Task: estimate the MVS result for ScMnSn (Pnma).
Answer: net magnetic moment 0.0 μB/atom

Q: What does PBEsol give for hexagonal CuCrS$_{2}$ (copper chromium disulfide) (#194)?
A: The net magnetic moment is 0.8 μB/atom.

Task: estimate the PBEsol+SOC result for hexagonal Cl1 I3 Mo1 (#186).
Answer: net magnetic moment 0.4 μB/atom

Q: What does PBEsol give for Gd2AgZn (P4/mmm)?
A: The net magnetic moment is 3.7 μB/atom.